Computed values

DFT-PBEsol predicts that rutile-type TiO2 incorporating 3 Sc on the Ti sublattice and 1 Sc in the interstices per 12 formula units (relaxed to zero stress, lowest-energy configuration sampled, SG P1) (remark: not checked against measurements; the rutile cell can't hold a distortion that may lower it) has a calculated band gap of 2.43 eV.
HSE06 on r2SCAN+rVV10 geometries gives polar orthorhombic (Pca21) HfO2 with Ca on 6.25% of the cation sites and Mo on 6.25% of the cation sites (0 GPa, one Hf28Ca2Mo2O64 quasirandom supercell, spatially uniform +P to −P switching, tetragonal pathway) a calculated band gap (at the transition state) of 3.44 eV.
DFT-PBEsol predicts that ZrO2:Lu (Pca2₁, 6.25% cation-site substitution, 1.56% of O sites vacant for charge balance) ((001) film, biaxial strain ε = +2%, one quasi-random cation arrangement in a Zr30Lu2O63 cell) (remark: not checked against measurements) has a calculated band gap (counting any defect levels) of 3.34 eV.
hybrid DFT (HSE06) gives Hf0.5Zr0.5O2:Sr (Pca2₁, 6.25% cation-site substitution, 3.12% of O sites vacant for charge balance) (fully relaxed, single Hf15Zr15Sr2O62 SQS) (remark: not checked against measurements) a calculated band gap (counting any defect levels) of 5.16 eV.
DD-PBE0 on r2SCAN+rVV10 geometries gives TiO2 in the rutile structure with Al on 2 of the Ti sites and 1 O site left vacant in 8 formula units ((110) epilayer commensurately strained on SnO2, most stable atomic arrangement identified, sp. gr. P1) (remark: not checked against measurements) a calculated band gap of 4.05 eV.
DFT (LDA) predicts that ZrO2:Fe (Pca2₁, 12.5% cation-site substitution, 3.12% of O sites vacant for charge balance) (fully relaxed, single Zr28Fe4O62 SQS) (remark: not checked against measurements) has a calculated band gap (counting any defect levels) of 0.30 eV.
HSE06 on r2SCAN+rVV10 geometries predicts that antipolar orthorhombic (Pbca) ZrO2 with Sr on 3.12% of the cation sites and compensating vacancies on 1.56% of the O sites (clamped to the polar phase's (001) plane at -2% biaxial strain, in its own lowest orientation, one quasi-random Zr31SrO63 cell) (remark: not checked against measurements) has a calculated band gap (counting any defect levels) of 5.37 eV.
DFT-PBEsol predicts that wurtzite GaN doped with 8.33% La on the cation sites ((0001) film, biaxial strain ε = +2%, one quasi-random cation arrangement in a Ga44La4N48 cell) (remark: the same calculation in HSE06 missed its lab check) has a calculated band gap (counting any defect levels) of 1.36 eV.